When trigonal Cu2InGaO4 in P-3m1 is calculated with WC (remark: doubtful), the hole mass (harmonic mean over directions) is 3.250 m_e.

When cubic K2NaYF6 in Fm-3m is calculated with PBE (remark: doubtful), the hole mass (harmonic mean over directions) is 4.500 m_e.

When tetragonal YAl4N5 in I4/m is calculated with PBEsol, the hole mass (harmonic mean over directions) is 0.463 m_e, the shear modulus (Hill average) is 146.7 GPa, the Young's modulus (Hill average) is 360.4 GPa, the elastic constant C11 is 451.1 GPa and the elastic constant C12 is 133.1 GPa.

We ran PBEsol on trigonal CsTlTiBr6 in P3m1 and found that its hole mass (harmonic mean over directions) is 1.270 m_e, its shear modulus (Hill average) is 3.39 GPa, its Young's modulus (Hill average) is 9.12 GPa, its elastic constant C11 is 25.92 GPa and its elastic constant C12 is 12.01 GPa.

We ran PBE+D3(BJ) on tetragonal ZnSn3O4 in I4mm and found that its hole mass (harmonic mean over directions) is 1.183 m_e.

When monoclinic MoSeS in C2/m (+2% biaxial strain in the (100) plane) is calculated with r2SCAN+rVV10, the hole mass (harmonic mean over directions) is 0.733 m_e.

We ran GFN1-xTB (tight binding) on beta-Si3N4 (-1% biaxial strain in the (0001) plane) and found that its hole mass (harmonic mean over directions) is 1.655 m_e, its energy relative to the unstrained cell is 2.914 meV/atom and its mean in-plane stress, positive in tension is -4.162 GPa.

When InGa3P4 in R3m (+2.4% biaxial strain in the (11-20) plane) is calculated with r2SCAN+rVV10, the hole mass (harmonic mean over directions) is 0.252 m_e.

When trigonal ScGe2SbTe5 in P3m1 (+1% uniaxial strain along [11-20], other dimensions held) is calculated with rev-vdW-DF2, the hole mass (harmonic mean over directions) is 0.142 m_e, the energy relative to the unstrained cell is 0.688 meV/atom and the uniaxial stress, positive in tension is 0.800 GPa.

We ran PBE on SrPbF4 in R-3m (+2% biaxial strain in the (0001) plane) (remark: doubtful) and found that its hole mass (harmonic mean over directions) is 6.258 m_e.

When monoclinic Ge2ZrTiO8 in P2 (+1.5% biaxial strain in the (001) plane) is calculated with PBE (remark: doubtful), the hole mass (harmonic mean over directions) is 2.980 m_e.

When a 2D sheet of SnS2 (+1.5% biaxial strain in its plane) is calculated with r2SCAN, the hole mass (harmonic mean over directions) is 0.502 m_e, the energy relative to the unstrained cell is 5.035 meV/atom and the mean in-plane stress, positive in tension is 1.388 N/m.